DFT results

r2SCAN+rVV10 gives rock-salt CeP a net magnetic moment of 0.44 μB/atom.